r²SCAN with a full core hole gives an O atom (neighbours Zn at 1.88 Å (which has 4 O), Zn at 1.95 Å (4 O), Zn at 1.96 Å (4 O)) in a-InZnO (In:Zn = 1:3) (defect-free, quenched sample 5, 1 eV broadening, energy scale calibrated to ZnO's measured peak) (remark: not checked against measurements; a learned potential made the glass) a cross section at the 1st of 3 maxima in the O K-edge NEXAFS spectrum of 1.09 Mb, a cross section at the 2nd of 3 maxima in the O K-edge NEXAFS of 0.49 Mb and a σ_abs at the 3rd of 3 O K-edge peaks of 0.48 Mb.

r²SCAN with a full core hole predicts that an O atom (of a hydroxyl; neighbours In at 2.12 Å (which has 6 O), In at 2.12 Å (6 O); H at 0.966 Å; 0.97 Å from the defect) at interstitial H (charge +1; as a hydroxyl; nearest metals In at 2.5 Å, In at 2.5 Å, Ga at 2.5 Å, Ga at 2.5 Å and In at 2.9 Å) in In-Ga-Zn oxide (amorphous, 2:1:1 metal atomic ratio) (1 eV broadening, energy scale calibrated to ZnO's measured peak) (remark: not checked against measurements; a learned potential made the glass) has a cross section at the 1st of 3 maxima in the O K-edge NEXAFS spectrum of 1.77 Mb, a cross section at the 2nd of 3 maxima in the O K-edge NEXAFS of 0.86 Mb and a σ_abs at the 3rd of 3 O K-edge peaks of 0.92 Mb.

r²SCAN with a full core hole gives an O atom (neighbours Zn at 1.84 Å (which has 3 O), Zn at 1.85 Å (4 O), Zn at 1.96 Å (4 O)) in a-InGaZnO4 (low density, 4.75 g/cc) (defect-free, quenched sample 6, 1 eV broadening, energy scale calibrated to ZnO's measured peak) (remark: not checked against measurements; a learned potential made the glass) a cross section at the 1st of 2 maxima in the O K-edge NEXAFS spectrum of 0.90 Mb and a cross section at the 2nd of 2 maxima in the O K-edge NEXAFS of 0.66 Mb.

r²SCAN with a full core hole gives an O atom (neighbours Ga at 1.85 Å (which has 4 O), Ga at 1.86 Å (4 O), Zn at 2.01 Å (4 O)) in amorphous In-Ga-Zn oxide (In:Ga:Zn = 2:3:1) (defect-free, quenched sample 5, 1 eV broadening, energy scale calibrated to ZnO's measured peak) (remark: not checked against measurements; a learned potential made the glass) a cross section at the 1st of 2 maxima in the O K-edge NEXAFS spectrum of 1.00 Mb and a cross section at the 2nd of 2 maxima in the O K-edge NEXAFS of 1.00 Mb.

r²SCAN with half a core hole predicts that an O atom (neighbours In at 2.08 Å (which has 5 O), In at 2.09 Å (4 O), In at 2.18 Å (6 O); 2.61 Å from the defect) at an O vacancy (charge 0; the missing O was bonded to 3 In and 1 Zn; nearest metals In at 1.7 Å, Zn at 1.9 Å, In at 2.5 Å, In at 2.6 Å and In at 3.2 Å) in In-Ga-Zn oxide (amorphous, 2:1:3 metal atomic ratio) (1 eV broadening, energy scale calibrated to ZnO's measured peak) (remark: not checked against measurements; a learned potential made the glass; includes a lasting rearrangement of the glass) has a cross section at the 1st of 3 maxima in the O K-edge NEXAFS spectrum of 0.85 Mb, a cross section at the 2nd of 3 maxima in the O K-edge NEXAFS of 0.72 Mb and a σ_abs at the 3rd of 3 O K-edge peaks of 0.75 Mb.

r²SCAN with half a core hole predicts that an O atom (neighbours Ga at 1.86 Å (which has 4 O), Ga at 1.87 Å (5 O), Ga at 1.91 Å (4 O); 3.06 Å from the defect) at an O vacancy (charge +2; the missing O was bonded to 2 Ga; nearest metals Ga at 1.9 Å, Ga at 2.7 Å, Ga at 2.8 Å, In at 2.8 Å and Ga at 3.1 Å) in amorphous In-Ga oxide (In:Ga = 1:2) (1 eV broadening, energy scale calibrated to ZnO's measured peak) (remark: not checked against measurements; a learned potential made the glass) has a cross section at the 1st of 3 maxima in the O K-edge NEXAFS spectrum of 1.13 Mb, a cross section at the 2nd of 3 maxima in the O K-edge NEXAFS of 1.14 Mb and a σ_abs at the 3rd of 3 O K-edge peaks of 0.88 Mb.

r²SCAN with a full core hole gives an O atom (of a hydroxyl; neighbours Zn at 1.91 Å (which has 4 O), Zn at 1.99 Å (4 O), Ga at 2.35 Å (5 O); H at 0.993 Å; 0.99 Å from the defect) at interstitial H (charge +1; as a hydroxyl; nearest metals Zn at 2.2 Å, Zn at 2.5 Å, Ga at 2.7 Å, Zn at 2.7 Å and Ga at 2.8 Å) in a-GaZnO (Ga:Zn = 1:1) (1 eV broadening, energy scale calibrated to ZnO's measured peak) (remark: not checked against measurements; a learned potential made the glass; includes a lasting rearrangement of the glass) a maximum cross section σ_max of the sole O K-edge absorption peak of 1.25 Mb.

r²SCAN with half a core hole predicts that an O atom (of a hydroxyl; neighbours Ga at 1.89 Å (which has 5 O), Ga at 1.90 Å (5 O); H at 1.004 Å; 1.0 Å from the defect) at interstitial H (charge +1; as a hydroxyl; nearest metals Zn at 2.4 Å, Ga at 2.6 Å, Ga at 2.6 Å, Zn at 2.8 Å and Zn at 2.8 Å) in a-GaZnO (Ga:Zn = 5:1) (1 eV broadening, energy scale calibrated to ZnO's measured peak) (remark: not checked against measurements; a learned potential made the glass) has a cross section at the 1st of 3 maxima in the O K-edge NEXAFS spectrum of 0.79 Mb, a cross section at the 2nd of 3 maxima in the O K-edge NEXAFS of 1.36 Mb and a σ_abs at the 3rd of 3 O K-edge peaks of 1.17 Mb.